First-principles data

| formula | space group | case | method | remark | result |
|---|---|---|---|---|---|
| K2(OH)Br | P21/m | holes | HSE06+SOC | - | thermoelectric power at 900 K and a carrier density of 1e+18 cm⁻³ 832 μV K⁻¹; thermoelectric power at 900 K and a carrier density of 1e+19 cm⁻³ 634 μV K⁻¹; thermoelectric power at 900 K and a carrier density of 1e+20 cm⁻³ 436 μV K⁻¹; thermoelectric power at 900 K and a carrier density of 1e+21 cm⁻³ 242 μV K⁻¹ |
| As2 Cs2 Sn1 | #72 | holes | r2SCAN+SOC | The undoped crystal's own electrons and holes change the coefficient by 10 μV/K or more up to 10¹⁸ per cm³ at 900 K, and the second set's often at heavier doping and lower temperature too. Those values hang on the gap, and on giving electrons and holes the same relaxation time. r2SCAN usually makes a gap too narrow. HSE06 gives these bands a gap of 1.68 eV | thermoelectric power at 900 K and a carrier density of 1e+18 cm⁻³ 662 μV K⁻¹; thermoelectric power at 900 K and a carrier density of 1e+19 cm⁻³ 486 μV K⁻¹; thermoelectric power at 900 K and a carrier density of 1e+20 cm⁻³ 293 μV K⁻¹; thermoelectric power at 900 K and a carrier density of 1e+21 cm⁻³ 130 μV K⁻¹ |
| KLi3PbO4 | P-1 | electrons | HSE06+SOC | - | thermoelectric power at 900 K and a carrier density of 1e+18 cm⁻³ -556 μV K⁻¹; thermoelectric power at 900 K and a carrier density of 1e+19 cm⁻³ -360 μV K⁻¹; thermoelectric power at 900 K and a carrier density of 1e+20 cm⁻³ -175 μV K⁻¹ |
| Bi1 Pd2 Y1 | #225 | holes | r2SCAN+SOC | The undoped crystal's own electrons and holes change the coefficient by 10 μV/K or more up to 10²¹ per cm³ at 300 K, up to 10²¹ at 600 K and up to 10²¹ at 900 K, and the second set's often at heavier doping and lower temperature too. Those values hang on the overlap, and on giving electrons and holes the same relaxation time. HSE06 gives these bands no gap | thermoelectric power at 900 K and a carrier density of 1e+18 cm⁻³ 2 μV K⁻¹; thermoelectric power at 900 K and a carrier density of 1e+19 cm⁻³ 2 μV K⁻¹; thermoelectric power at 900 K and a carrier density of 1e+20 cm⁻³ 4 μV K⁻¹; thermoelectric power at 900 K and a carrier density of 1e+21 cm⁻³ 18 μV K⁻¹ |
| PbFCl-type NdSeF | - | holes | r2SCAN+SOC | - | thermoelectric power at 900 K and a carrier density of 1e+18 cm⁻³ 616 μV K⁻¹; thermoelectric power at 900 K and a carrier density of 1e+19 cm⁻³ 422 μV K⁻¹; thermoelectric power at 900 K and a carrier density of 1e+20 cm⁻³ 233 μV K⁻¹; thermoelectric power at 900 K and a carrier density of 1e+21 cm⁻³ 102 μV K⁻¹ |
| tetragonal barium tungstate | - | electrons in the conduction band | HSE06+SOC | - | thermoelectric power at 900 K and a carrier density of 1e+18 cm⁻³ -820 μV K⁻¹; thermoelectric power at 900 K and a carrier density of 1e+19 cm⁻³ -622 μV K⁻¹; thermoelectric power at 900 K and a carrier density of 1e+20 cm⁻³ -424 μV K⁻¹; thermoelectric power at 900 K and a carrier density of 1e+21 cm⁻³ -227 μV K⁻¹ |
| Cs$_{2}$Te (cesium telluride) | #62 | holes | r2SCAN+SOC | - | thermoelectric power at 900 K and a carrier density of 1e+18 cm⁻³ 768 μV K⁻¹; thermoelectric power at 900 K and a carrier density of 1e+19 cm⁻³ 569 μV K⁻¹; thermoelectric power at 900 K and a carrier density of 1e+20 cm⁻³ 372 μV K⁻¹; thermoelectric power at 900 K and a carrier density of 1e+21 cm⁻³ 181 μV K⁻¹ |
| Ba1 F5 I1 Sn2 | #51 | electrons in the conduction band | HSE06+SOC | - | thermoelectric power at 900 K and a carrier density of 1e+18 cm⁻³ -627 μV K⁻¹; thermoelectric power at 900 K and a carrier density of 1e+19 cm⁻³ -431 μV K⁻¹; thermoelectric power at 900 K and a carrier density of 1e+20 cm⁻³ -254 μV K⁻¹; thermoelectric power at 900 K and a carrier density of 1e+21 cm⁻³ -130 μV K⁻¹ |